{"formula": "a-Si3N4 slab terminated by NH2 (4.3 nm⁻²) and NH (4.3 nm⁻²)", "case": "reaction N-H* + SnCl4 → N-SnCl3* + HCl, 1.16 nm² cell, gas at 10 Pa", "xc": "transition-state theory on HSE06-D3(BJ)//r2SCAN+rVV10", "remark": "r2SCAN+rVV10 missed its lab check on sticking probabilities; its edge-sharing tetrahedra may be unusually reactive; one patch of a glass that a learned potential made; the saddle may be that of another motion; the slab has a lower form", "log10 of the site-normalized net reaction rate in s⁻¹ at 150 °C, with competing channels neglected": 3.4, "log10 of the site-normalized net reaction rate in s⁻¹ at 250 °C, with competing channels neglected": 4.1, "log10 of the site-normalized net reaction rate in s⁻¹ at 350 °C, with competing channels neglected": 4.1, "log10 of the site-normalized net reaction rate in s⁻¹ at 450 °C, with competing channels neglected": 4.1}
{"formula": "a-SiO2 with an OH site density of 4.1 sites/nm²", "case": "reaction O-[C3H9Si]* + Hf(MeCp)2Me2 → O-Hf(MeCp)2Me* + [C3H9Si]Me (Hf(MeCp)2Me2 = dimethylbis(methylcyclopentadienyl)hafnium) at a full inhibitor layer of (dimethylamino)trimethylsilane (bound by SiMe3(NMe2) + H* → SiC3H9* + C2H7N; 2.8 per nm²), 1.45 nm² cell, gas at 10 Pa", "xc": "transition-state theory on optB88-vdW//r2SCAN+rVV10", "remark": "not checked against measurements; a higher saddle may lie on the way; one patch of a glass that a learned potential made; the slab has a lower form; with estimated vibrations", "log10 of the site-normalized net reaction rate in s⁻¹ at 150 °C, with competing channels neglected": -29.7, "log10 of the site-normalized net reaction rate in s⁻¹ at 250 °C, with competing channels neglected": -24.4, "log10 of the site-normalized net reaction rate in s⁻¹ at 350 °C, with competing channels neglected": -20.9}